monoclinic Bi4Sb3Te (Pm, no. 6)
functional: r2SCAN+rVV10
principal plasma energy ratio ħω_p,mid/ħω_p,max: 0.78
solar-weighted absorptance of a planar surface: 18 %
visible light transmittance of a film 10 nm thick: 14 %
negative of the ratio of the real to the imaginary part of the permittivity at 633 nm: 1.53
reflectance (633 nm): 85 %
reflectance difference between polarizations at 633 nm: 3 points

tetragonal SrAg2Si2 (I4/mmm, no. 139)
functional: Meep, on r2SCAN
WGP extinction ratio at 248 nm: 23.2 dB
wire-grid polarizer transmittance at 248 nm: 46 %

monoclinic Mg3TeSe2 (Cc, no. 9), (010) face
functional: DFT (r2SCAN)
γ_surf: 0.44 J m-2

orthorhombic CaAgIn4 (Cmcm, no. 63)
functional: DFT (r2SCAN)
B0: 51 GPa